Computed values

We ran HSE06 on O interstitial defect in the vicinity of the monoclinic HfO<sub>2</sub>(001)/a-SiO<sub>2</sub> interface (5.1 Å into the monoclinic HfO2 from interface 2, bonded to 3 Hf + 1 O at charge +2, bonded to 3 Hf at charge -2) (remark: one site in one model; a metastable level; the defect moves or rebonds away from this site; this method missed its lab check) and found that its ε<sub>vert</sub>(-1→-2) − E<sub>VBM</sub>(monoclinic HfO<sub>2</sub>) is 3.40 eV, its reorganization energy in the final charge state, q = -1 → -2 is 1.82 eV, its ε<sub>vert</sub>(-2→-1) − E<sub>VBM</sub>(monoclinic HfO<sub>2</sub>) is 0.21 eV, its reorganization energy in the final charge state, q = -2 → -1 is 1.37 eV and its 1D configuration coordinate offset ΔQ, charge states -1/-2 is 3.9 amu^½ Å.